DFT results

At the PBEsol level, Co₄Si₅ (I4/mmm, No. 139) shows a ΔHf of -0.20 eV per atom.

At the r²SCAN level, NbSe₄Y (C2/c, No. 15) shows a ΔHf of -1.31 eV per atom.

At the HSE06 level, Al₂Cd₂Y (I4/mmm, No. 139) shows a ΔHf of -0.23 eV per atom.

According to PBEsol, AsMgZr₃ (Pm3̄m, No. 221) has a ΔHf of -0.05 eV per atom.

According to r²SCAN, Sn7C6Si (R3m) has a ΔHf of 0.96 eV per atom.

According to r²SCAN, Co₄NiPd (Cm, No. 8) (remark: doubtful: it includes the strain energy of another functional's geometry) has a ΔHf of 0.04 eV per atom.

According to SevenNet-0 (machine-learned potential), Ag₂Br₃Cs (Cmcm, No. 63) has a ΔHf of -0.96 eV per atom.

In the lab, Bi2TeSe2 (R-3m) shows a formation enthalpy of -128 kJ/mol. According to vdW-DF2, Bi2TeSe2 (C2/m) (remark: doubtful: it includes the strain energy of another functional's geometry) has a ΔHf of -0.25 eV per atom.